Computed values

r2SCAN predicts that TiTaNb (P3m1) has a volume of 17.7 Å³/atom.

r2SCAN gives rubidium palladium oxide (Rb$_{2}$PdO$_{2}$) (Immm) a volume of 18.0 Å³/atom.

HSE06 predicts that intermetallic LaAgGa (P6$_{3}$/mmc) has a volume of 24.4 Å³/atom.

r2SCAN+D3(BJ)-ATM gives intermetallic Mg$_{2}$Pt$_{2}$ZnIn (P$\bar{4}$m2) a volume of 19.6 Å³/atom.

HSE06 predicts that Mg2CdZnS4 (P3m1) (+2.4% biaxial strain in the (0001) plane) has a volume of 23.3 Å³/atom.

PBEsol predicts that cesium hafnium oxide (Cs$_{2}$HfO$_{3}$) (Cmce) has a volume of 24.0 Å³/atom.

r2SCAN predicts that Sc$_{4}$SiGeS$_{2}$ (Cmmm) has a volume of 19.3 Å³/atom.

optPBE-vdW gives ZrNb2SiC4 (R3m) a volume of 11.2 Å³/atom.